Calculated properties

At the PBEsol ΔSCF on r²SCAN+rVV10 geometries level, a surface Ge atom (bonded to 4 Ge, and to Zr of the adsorbate; 1.7 Å below the adsorbate-free surface's top heavy atom) beside the adsorbed product of the step Zr(NMe2)4 → Zr(NMe2)3* + NMe2* on bare Ge(100) in the p(2×2) buckled-dimer reconstruction (adsorption density 0.78 nm⁻²) (remark: its lab check passed, but had no case like this; a 3p hole stands in for the 3d one; the product may have lower forms) shows a BE(Ge 3d5/2) relative to E_vac of the surface prior to adsorption (single-line experimental calibration) of 33.77 eV and a XPS chemical shift of Ge 3d5/2 from the substrate component of -0.05 eV.